a-InGaZnO4 (low density, 5.24 g/cc), Ga atom (bonded to 4 O; 3.10 Å from the defect) at an O vacancy (charge +2; the missing O was bonded to 2 Ga and 1 Zn; nearest metals Zn at 2.8 Å, Ga at 3.0 Å, Ga at 3.1 Å, Ga at 3.1 Å and Zn at 3.1 Å)
functional: HSE06 on r2SCAN geometries
remark: such values missed their lab check; a learned potential made the glass; includes a lasting rearrangement of the glass; the sign means little, as η is near 1
nuclear quadrupole coupling constant C_Q of ⁷¹Ga: 14.5 MHz

amorphous Ga2O3, Ga atom (bonded to 5 O; to 4 O without the defect; 3.62 Å from the defect) at an O vacancy holding one H (charge -1; as H on metal; the missing O was bonded to 3 Ga; nearest metals Ga at 1.5 Å, Ga at 1.7 Å, Ga at 2.2 Å, Ga at 2.9 Å and Ga at 3.4 Å)
functional: HSE06 on r2SCAN geometries
remark: such values missed their lab check; a learned potential made the glass; metals trap two of the electrons, and in HSE06 such forms are almost never as stable as charge +1; includes a lasting rearrangement of the glass; the sign means little, as η is near 1
nuclear quadrupole coupling constant C_Q of ⁷¹Ga: -9.2 MHz